Density, by material and method

Bi2CuO4 (P4/ncc). Calculations give 8.57 g/cm³ with r²SCAN+U, 8.77 g/cm³ with GGA-PBEsol, 8.78 g/cm³ with r²SCAN+rVV10, 8.45 g/cm³ with HSE06, 8.76 g/cm³ with r²SCAN+U+rVV10 and 8.58 g/cm³ with r²SCAN. Measurements give 8.5 g/cm³ (kusachiite), 8.64 g/cm³ (kusachiite, X-ray density) and 8.56 g/cm³.

Gd3NiSi2 (Pnma). Calculations give 7.25 g/cm³ with r²SCAN. In the lab it is 7.27 g/cm³ (X-ray density, X-ray diffraction).

melanotekite (Pb2Fe2Si2O9). Calculations give 6.18 g/cm³ with r²SCAN+U. In the lab it is 6.3 g/cm³ (melanotekite).

MnFe2O4 (Fd-3m). Calculations give 5.692 g/cm³ with GGA-PBEsol. Experiment gives 4.989 g/cm³ (spinel, calculated from cell).

RbAlAs2O7 (P-1). Calculations give 4.06 g/cm³ with r²SCAN. In the lab it is 4.09 g/cm³ (triclinic, calculated from lattice parameters, X-ray diffraction) and 3.9 g/cm³ (triclinic, directly measured, uncertainty 0.3).

Li2SiS3 (Cmc21). Calculations give 1.96 g/cm³ with HSE06, 1.95 g/cm³ with r²SCAN, 1.987 g/cm³ with GGA-PBEsol, 1.96 g/cm³ with r²SCANh, 1.92 g/cm³ with GGA-PBE, 2.08 g/cm³ with HSE06+D3 and 1.98 g/cm³ with r²SCAN+rVV10. Experiment gives 1.97 g/cm³ (equilibrium orthorhombic, calculated from lattice parameters).

Ca2Mn(AsO4)2·2H2O (P-1). Calculations give 3.62 g/cm³ with r²SCAN+U. In the lab it is 3.55 g/cm³ (parabrandtite, measured specific gravity) and 3.6 g/cm³ (parabrandtite, calculated from X-ray cell).

orthorhombic CuGeO3 (Pmma). Calculations give 5.23 g/cm³ with r²SCAN+rVV10, 5.03 g/cm³ with r²SCAN, 5.232 g/cm³ with r²SCAN+D3(BJ), 5.07 g/cm³ with r²SCAN+U, 4.96 g/cm³ with rev-vdW-DF2 and 5.26 g/cm³ with r²SCAN+U+rVV10. In the lab it is 5.11 g/cm³ and 5.1 g/cm³ (300 K).

MgO6H12I8 (P-1). Calculations give 3.69 g/cm³ with r²SCAN+rVV10. Measurements give 3.4 g/cm³ (single crystal).

CuFeS2 (I-42d). Calculations give 4.23 g/cm³ with r²SCAN, 4.08 g/cm³ with HSE06, 4.29 g/cm³ with r²SCAN+rVV10, 4.24 g/cm³ with GGA-PBE and 4.17 g/cm³ with r²SCANh. Measurements give 4.088 g/cm³ (chalcopyrite), 4.2 g/cm³, 4.3 g/cm³ (chalcopyrite, from specific gravity) and 4.18 g/cm³ (tetragonal).

Ca(ClO4)2·4H2O (P-1). Calculations give 2.23 g/cm³ with r²SCAN+rVV10 and 2.18 g/cm³ with r²SCAN+D3. Experiment gives 2.1 g/cm³.

K5ThF9 (Cmc21). Calculations give 3.87 g/cm³ with r²SCAN+rVV10 and 3.76 g/cm³ with r²SCAN. Experiment gives 3.66 g/cm³ (single crystal, calculated from X-ray cell, X-ray diffraction).

L12 PuAl3. Calculations give 7 g/cm³ with r²SCAN and 7.245 g/cm³ with GGA-PBEsol. Experiment gives 6.862 g/cm³ (cubic, form stable above 1483 K, X-ray density).

FeCr2S4 (Fd-3m). Calculations give 4.198 g/cm³ with GGA-PBEsol. Measurements give 3.81 g/cm³ (daubreelite, spinel) and 3.842 g/cm³ (daubréelite, X-ray).

BaCd11 (I41/amd). Calculations give 8.09 g/cm³ with r²SCAN. Measurements give 8.15 g/cm³ (BaCd11 type, X-ray density, X-ray diffraction).

NbS2Cl2 (C2/m). Calculations give 3.55 g/cm³ with vdW-DF3-opt2, 3.51 g/cm³ with optB86b-vdW, 3.67 g/cm³ with HSE06+D3, 3.5 g/cm³ with r²SCAN+D3, 3.593 g/cm³ with PBE+D3(BJ), 3.44 g/cm³ with r²SCAN+D4, 3.501 g/cm³ with r²SCAN+D3(BJ) and 3.28 g/cm³ with r²SCAN. Measurements give 3.45 g/cm³ (monoclinic, X-ray density).